[rev-vdW-DF2] solid In(C13H25N2)(C4H9)2 (C13H25N2 has SMILES CC(=CC(C)=NC(C)(C)C)[N-]C(C)(C)C, C4H9 has SMILES [CH2-]C(C)C), molecular crystal, sp. gr. P21/c, Z(primitive) = 4, assumed isotypic with the Al analogue: mean In-N bond length = 2.235 Å, mean In-C bond length = 2.207 Å, shortest intermolecular C-H contact = 2.68 Å, shortest intermolecular H-H contact = 2.21 Å, shortest intermolecular C-C contact = 3.52 Å